formula & space group & case & method & cubic anharmonic force as a percentage of the harmonic force at classical thermal displacements & Γ$_{4ph}$ as a percentage of Γ$_{total}$ for heat-carrying phonons & coherences' conductivity κ$_C$ as a percentage of total lattice thermal conductivity \\
\hline
Cu2ZrTe2S & C2/m & at 300 K & r2SCAN & 21 & 7 & 3 \\
GaSbO$_4$ (gallium antimonate) & Cmmm, No. 65 & at 600 kelvin & r2SCAN & 17 & 9 & 3 \\
antiperovskite Mn4N & Pm-3m & at 300 K & r2SCAN & 16 & 16 & 0.00 \\
ordered Hf$_{0.5}$Ti$_{0.5}$S$_3$ & Pm, No. 6 & at 300 kelvin & r2SCAN+rVV10 & 16 & 11 & 2 \\